According to r²SCAN+rVV10, Fr$_{2}$GeSe$_{3}$ (space group C2/m) has a n(Ge 4s) per atom summed over filled states of 1.3, a barycentre of the filled part of the Ge 4s band referenced to the valence band edge E$_{v}$ of -9.12 eV, a n(Ge 4p) per atom summed over filled states of 2.3, a n(Se 4p) per atom summed over filled states of 4.8 and a barycentre of the filled part of the Se 4p band referenced to the valence band edge E$_{v}$ of -1.34 eV.

At the DFT-r2SCAN level, LiMg$_{4}$Fe$_{2}$H$_{13}$ (space group P6$_{3}$/mmc) shows a n(Fe 3d) per atom summed over filled states of 7.3, a barycentre of the filled part of the Fe 3d band referenced to the valence band edge E$_{v}$ of -0.89 eV, a n(H 1s) per atom summed over filled states of 1.4 and a barycentre of the filled part of the H 1s band referenced to the valence band edge E$_{v}$ of -3.86 eV.

At the r²SCAN+rVV10 level, C$_{16}$H$_{20}$O$_{2}$P$_{2}$ (space group P2$_{1}$/c) shows a n(C 2p) per atom summed over filled states of 2.8, a barycentre of the filled part of the C 2p band referenced to the valence band edge E$_{v}$ of -5.04 eV, a n(H 1s) per atom summed over filled states of 0.6, a barycentre of the filled part of the H 1s band referenced to the valence band edge E$_{v}$ of -5.01 eV, a n(P 3p) per atom summed over filled states of 3.0 and a barycentre of the filled part of the P 3p band referenced to the valence band edge E$_{v}$ of -2.24 eV.

According to r²SCAN+rVV10, Ba$_{2}$PtZn (space group R3m) has a n(Ba 5p) per atom summed over filled states of 6.0, an occupied Ba 5p band centre relative to E$_{F}$ of -14.24 eV, a n(Pt 5d) per atom summed over filled states of 9.5, an occupied Pt 5d band centre relative to E$_{F}$ of -3.08 eV, a n(Zn 3d) per atom summed over filled states of 10 and an occupied Zn 3d band centre relative to E$_{F}$ of -7.47 eV.

At the DFT-r2SCAN level, Y$_{2}$RhPd$_{3}$Ge$_{4}$ (space group P-4m2) shows a n(Ge 4s) per atom summed over filled states of 1.4, an occupied Ge 4s band centre relative to E$_{F}$ of -9.16 eV, a n(Ge 4p) per atom summed over filled states of 2.9 and an occupied Ge 4p band centre relative to E$_{F}$ of -3.66 eV.

According to DFT-r2SCAN, Mg2Pt3Ga2 (space group R-3m) has a n(Pt 5d) per atom summed over filled states of 9.1, an occupied Pt 5d band centre relative to E$_{F}$ of -3.70 eV, a n(Ga 4s) per atom summed over filled states of 1.3, an occupied Ga 4s band centre relative to E$_{F}$ of -7.30 eV, a n(Ga 4p) per atom summed over filled states of 2.5 and an occupied Ga 4p band centre relative to E$_{F}$ of -4.02 eV.

At the DFT-r2SCAN level, LaRh2Pd3 (space group Cmmm) shows a n(La 5d) per atom summed over filled states of 1.9, an occupied La 5d band centre relative to E$_{F}$ of -2.60 eV, a n(La 4f) per atom summed over filled states of 0.2, an occupied La 4f band centre relative to E$_{F}$ of -2.00 eV, a n(Rh 4d) per atom summed over filled states of 8.3 and an occupied Rh 4d band centre relative to E$_{F}$ of -2.17 eV.

At the r²SCAN+U level, Zn$_{3}$Al$_{4}$Cr$_{2}$O$_{12}$ (space group C2/m) shows a n(Zn 3d) per atom summed over filled states of 9.9, a barycentre of the filled part of the Zn 3d band referenced to the valence band edge E$_{v}$ of -4.77 eV, a n(Al 3p) per atom summed over filled states of 0.6, a barycentre of the filled part of the Al 3p band referenced to the valence band edge E$_{v}$ of -4.70 eV, a n(Cr 3d) per atom summed over filled states of 4.1 and a barycentre of the filled part of the Cr 3d band referenced to the valence band edge E$_{v}$ of -1.91 eV.

At the DFT-r2SCAN level, TiCo4Ge6 (space group I-42m) shows a n(Ti 3d) per atom summed over filled states of 2.8, an occupied Ti 3d band centre relative to E$_{F}$ of -2.17 eV, a n(Co 3d) per atom summed over filled states of 8.0, an occupied Co 3d band centre relative to E$_{F}$ of -2.31 eV, a n(Ge 4s) per atom summed over filled states of 1.4 and an occupied Ge 4s band centre relative to E$_{F}$ of -9.29 eV.

At the DFT-r2SCAN level, bismuth dioxide (space group C2/c) shows a n(Bi 6s) per atom summed over filled states of 1.4, a barycentre of the filled part of the Bi 6s band referenced to the valence band edge E$_{v}$ of -8.27 eV, a n(Bi 6p) per atom summed over filled states of 1.2, a barycentre of the filled part of the Bi 6p band referenced to the valence band edge E$_{v}$ of -3.50 eV, a n(O 2p) per atom summed over filled states of 5.0 and a barycentre of the filled part of the O 2p band referenced to the valence band edge E$_{v}$ of -2.00 eV.

At the r²SCAN+rVV10 level, CsK$_{3}$Cu$_{2}$As$_{2}$ (space group Pm) shows a n(As 4s) per atom summed over filled states of 1.7, a barycentre of the filled part of the As 4s band referenced to the valence band edge E$_{v}$ of -9.83 eV, a n(As 4p) per atom summed over filled states of 4.6 and a barycentre of the filled part of the As 4p band referenced to the valence band edge E$_{v}$ of -1.54 eV.

According to r²SCAN+rVV10, AcHIBr (space group R3m) has a n(Ac 6d) per atom summed over filled states of 1.8, a n(Ac 5f) per atom summed over filled states of 0.4, a barycentre of the filled part of the Ac 5f band referenced to the valence band edge E$_{v}$ of -1.17 eV, a n(H 1s) per atom summed over filled states of 1.1, a barycentre of the filled part of the H 1s band referenced to the valence band edge E$_{v}$ of -1.13 eV and a n(I 5p) per atom summed over filled states of 5.2.